First-principles data

Formula & System & Theory & Molar reaction entropy ΔrS at T = 298 K and p = 1 bar [J/(mol K)] & ZPE contribution to the enthalpy of reaction [kJ mol⁻¹] \\
\hline
gas-phase oxidative addition Rh(hfac)(CO)2 + SiH4 → RhH(SiH3)(hfac)(CO)2 & hfac: hexafluoroacetylacetonate & ωB97X-D3(BJ) & -132.3 & 5.8 \\